α-cristobalite SiO2(101) with 4.9 OCH3 per nm², etch step (*O)3Si(OCH3) + HCl(g) → (*O)3SiCl + CH3OH(g) (HCl replacing OCH3), 1.63 nm² cell
functional: transition-state theory on HSE06-D3(BJ)//r²SCAN+rVV10 with a ωB97M-V cluster correction
remark: r2SCAN+rVV10 missed its lab check on barriers
log10 of the forward rate per vacant site (s⁻¹) from the gas at a reactant partial pressure of 1 Torr and 25 °C: -17.1
log10 of the forward rate per vacant site (s⁻¹) from the gas at a reactant partial pressure of 1 Torr and 250 °C: -8.9
log10 of the forward rate per vacant site (s⁻¹) from the gas at a reactant partial pressure of 1 Torr and 600 °C: -4.4
log base 10 of the per-second reaction rate constant of the adsorbed species at 25 °C: -11.6
log base 10 of the per-second reaction rate constant of the adsorbed species at 250 °C: -1.6
log base 10 of the per-second reaction rate constant of the adsorbed species at 600 °C: 3.7

AlN(0001):H, reaction GaCl(g) + H* → GaHCl* (insertion in a surface bond) at a surface Al atom, θ(H) = 3/4, in-plane cell area 1.00 nm²
functional: transition-state theory on rev-vdW-DF2//r²SCAN+rVV10
remark: not checked against measurements; a lower path may exist; other bonds change too
log10 of the rate in s⁻¹ per unoccupied site for gas-phase reactant at 1 Torr crossing the barrier at 1100 °C: 0.6
log10 of the rate in s⁻¹ per unoccupied site for gas-phase reactant at 1 Torr crossing the barrier at 1350 °C: 0.9
log10 of the rate in s⁻¹ per unoccupied site for gas-phase reactant at 1 Torr crossing the barrier at 1600 °C: 1.1

slab of Si(111) whose top-layer atoms are each capped with one Cl, etch step (*Si)3SiCl + H2O(g) → (*Si)3Si(OH) + HCl(g) (H2O replacing Cl), periodic slab with a lateral area of 1.15 nm²
functional: transition-state theory on HSE06-D3(BJ)//r²SCAN+rVV10
remark: r2SCAN+rVV10 missed its lab check on barriers
log10 of the forward rate per vacant site (s⁻¹) from the gas at a reactant partial pressure of 1 Torr and 25 °C: -16.5
log10 of the forward rate per vacant site (s⁻¹) from the gas at a reactant partial pressure of 1 Torr and 250 °C: -8.8
log10 of the forward rate per vacant site (s⁻¹) from the gas at a reactant partial pressure of 1 Torr and 600 °C: -4.6

hydrogen-terminated 4H-SiC(000-1) surface, reaction NH2(g) + H* → NH3(g) (abstraction by a radical) at a surface C atom, periodic cell with a 0.98 nm² cross section
functional: transition-state theory on RPBE//r²SCAN+rVV10
remark: r2SCAN+rVV10 missed its lab check on barriers
log10 of the gas-surface reaction rate per available site (s⁻¹) at a reactant partial pressure of 1 Torr and 1100 °C: 4.1
log10 of the gas-surface reaction rate per available site (s⁻¹) at a reactant partial pressure of 1 Torr and 1350 °C: 4.2
log10 of the gas-surface reaction rate per available site (s⁻¹) at a reactant partial pressure of 1 Torr and 1600 °C: 4.4

β-Si3N4(0001) with 6.0 NH2 and 6.0 NH per nm², reaction Co(CO)3(NO) → Co(CO)2(NO)* + CO (neutral ligand's displacement), 1.50 nm² cell
functional: transition-state theory on rev-vdW-DF2//r²SCAN+rVV10
remark: not checked against measurements; a higher saddle may lie on the way
log10 of the rate in s⁻¹ per unoccupied site for gas-phase reactant at 1 Torr crossing the barrier at 100 °C: -9.5
log10 of the rate in s⁻¹ per unoccupied site for gas-phase reactant at 1 Torr crossing the barrier at 200 °C: -7.3
log10 of the rate in s⁻¹ per unoccupied site for gas-phase reactant at 1 Torr crossing the barrier at 300 °C: -5.8
log10 of the rate in s⁻¹ per unoccupied site for gas-phase reactant at 1 Torr crossing the barrier at 400 °C: -4.7
log10[k(100 °C)/s⁻¹], starting from the adsorbed state: -1.3
log10[k(200 °C)/s⁻¹], starting from the adsorbed state: 1.6

Ge(111), with one H on each top Ge atom, etch step (*Ge)GeH2Cl + HF(g) → *GeH + GeH2ClF(g) (HF breaking the last Ge-Ge back bond), 1.25 nm² cell
functional: transition-state theory on HSE06-D3(BJ)//r²SCAN+rVV10 with a CCSD(T) cluster correction
remark: r2SCAN+rVV10 missed its lab check on barriers
log10 of the forward rate per vacant site (s⁻¹) from the gas at a reactant partial pressure of 1 Torr and 25 °C: -30.4
log10 of the forward rate per vacant site (s⁻¹) from the gas at a reactant partial pressure of 1 Torr and 250 °C: -16.1
log10 of the forward rate per vacant site (s⁻¹) from the gas at a reactant partial pressure of 1 Torr and 600 °C: -8.4
log base 10 of the per-second reaction rate constant of the adsorbed species at 25 °C: -24.6
log base 10 of the per-second reaction rate constant of the adsorbed species at 250 °C: -8.9

fluorinated α-Al2O3(0001) with 15.3×10¹⁴ F/cm², ligand transfer F* + GaCl3 → Cl* + GaFCl2, which hands Cl to a top Al atom (originally bonded to 3 O and 3 F), lateral cell area of 1.37 nm²
functional: transition-state theory on ωB97M-V//r²SCAN+rVV10
remark: r2SCAN+rVV10 missed its lab check on barriers; a surface atom is also pulled from its site; the products lie above the transition state
base-10 logarithm of the forward rate per unoccupied site in s⁻¹, from the gas at 1 Torr, 150 °C: -18.5
base-10 logarithm of the forward rate per unoccupied site in s⁻¹, from the gas at 1 Torr, 250 °C: -14.7
base-10 logarithm of the forward rate per unoccupied site in s⁻¹, from the gas at 1 Torr, 350 °C: -12.0
log10 of the kinetic constant in s⁻¹ for the adsorbed molecule passing over the barrier at 150 °C: -11.6
log10 of the kinetic constant in s⁻¹ for the adsorbed molecule passing over the barrier at 250 °C: -7.0
log10 of the kinetic constant in s⁻¹ for the adsorbed molecule passing over the barrier at 350 °C: -3.9

fluorinated (-111) facet of m-ZrO2 carrying 18.0 F per square nanometre, ligand transfer F* + BCl3 → Cl* + BFCl2, which hands Cl to a top Zr atom (originally bonded to 5 F and 3 O; already with 1 Cl in place of as many F), lateral cell area of 1.33 nm²
functional: transition-state theory on RPBE//r²SCAN+rVV10
remark: r2SCAN+rVV10 missed its lab check on barriers; a lower path may exist; a surface atom is also pulled from its site; the starting surface has a lower form; the surface is metastable, as it has a lower form
base-10 logarithm of the forward rate per unoccupied site in s⁻¹, from the gas at 1 Torr, 150 °C: -8.8
base-10 logarithm of the forward rate per unoccupied site in s⁻¹, from the gas at 1 Torr, 250 °C: -7.0
base-10 logarithm of the forward rate per unoccupied site in s⁻¹, from the gas at 1 Torr, 350 °C: -5.7

amorphous HfO2 with 6.7×10¹⁴ F atoms/cm², ligand transfer F* + SiCl3(CH3) → Cl* + SiFCl2(CH3), which hands Cl to a top Hf atom (originally bonded to 5 F and 1 O), lateral cell area of 1.19 nm²
functional: transition-state theory on ωB97M-V//r²SCAN+rVV10
remark: r2SCAN+rVV10 missed its lab check on barriers; one patch of a glass that a learned potential made; the barrier may be largely the molecule's release from another site; the surface is metastable, as it has a lower form
base-10 logarithm of the forward rate per unoccupied site in s⁻¹, from the gas at 1 Torr, 150 °C: -1.5
base-10 logarithm of the forward rate per unoccupied site in s⁻¹, from the gas at 1 Torr, 250 °C: -1.2
base-10 logarithm of the forward rate per unoccupied site in s⁻¹, from the gas at 1 Torr, 350 °C: -0.9
log10 of the kinetic constant in s⁻¹ for the adsorbed molecule passing over the barrier at 150 °C: 1.7
log10 of the kinetic constant in s⁻¹ for the adsorbed molecule passing over the barrier at 250 °C: 3.7
log10 of the kinetic constant in s⁻¹ for the adsorbed molecule passing over the barrier at 350 °C: 5.0

Si0.5Ge0.5(100), with OH on each dimer's Si and H on its Ge, on alternate sides of the row, etch step (*GeH)(*Si)2Si(OH) + H2O(g) → (*GeH)(*Si)Si(OH)2 + *SiH (H2O breaking the Si-Si back bond), at a site where one Si atom starts bonded to O at 1.66, Si at 2.35, Si at 2.37, Ge at 2.47 Å, 1.22 nm² cell
functional: transition-state theory on HSE06-D3(BJ)//r²SCAN+rVV10
remark: r2SCAN+rVV10 missed its lab check on barriers; one random arrangement of the alloy
base-10 logarithm of the forward rate per unoccupied site in s⁻¹, from the gas at 1 Torr, 25 °C: -16.1
base-10 logarithm of the forward rate per unoccupied site in s⁻¹, from the gas at 1 Torr, 250 °C: -8.5
base-10 logarithm of the forward rate per unoccupied site in s⁻¹, from the gas at 1 Torr, 600 °C: -4.3
log10 of the kinetic constant in s⁻¹ for the adsorbed molecule passing over the barrier at 25 °C: -15.4
log10 of the kinetic constant in s⁻¹ for the adsorbed molecule passing over the barrier at 250 °C: -3.7
log10 of the kinetic constant in s⁻¹ for the adsorbed molecule passing over the barrier at 600 °C: 2.4

otherwise clean GaAs(111)A-(2×2), reaction PH3(g) + CH3* → PH2* + CH4(g) (exchange with a surface group; the molecule's H atom bonds to the surface group's C atom, and the rest of the molecule stays on the surface) at a surface Ga atom, As-H at a neighbouring site, 1.66 nm² periodic surface cell
functional: transition-state theory on rev-vdW-DF2//r²SCAN+rVV10
remark: not checked against measurements
log10 of the rate in s⁻¹ per unoccupied site for gas-phase reactant at 1 Torr crossing the barrier at 400 °C: -2.6
log10 of the rate in s⁻¹ per unoccupied site for gas-phase reactant at 1 Torr crossing the barrier at 550 °C: -1.7
log10 of the rate in s⁻¹ per unoccupied site for gas-phase reactant at 1 Torr crossing the barrier at 700 °C: -1.1
log10[k(400 °C)/s⁻¹], starting from the adsorbed state: 4.0
log10[k(550 °C)/s⁻¹], starting from the adsorbed state: 5.4
log10[k(700 °C)/s⁻¹], starting from the adsorbed state: 6.4

clean (010)-oriented β-Ga2O3 surface, etch step *Ga + *OH + HCl(g) → *Ga-Cl + H2O(g) (HCl turning OH into H2O; once the site has reacted with 1 HCl), periodic slab with a lateral area of 1.37 nm²
functional: transition-state theory on RPBE//r²SCAN+rVV10
remark: not checked against measurements; a barrierless path may exist; the surface is metastable, as it has a lower form
log10 of the forward rate per vacant site (s⁻¹) from the gas at a reactant partial pressure of 1 Torr and 25 °C: -3.3
log10 of the forward rate per vacant site (s⁻¹) from the gas at a reactant partial pressure of 1 Torr and 250 °C: -0.8
log10 of the forward rate per vacant site (s⁻¹) from the gas at a reactant partial pressure of 1 Torr and 600 °C: 0.6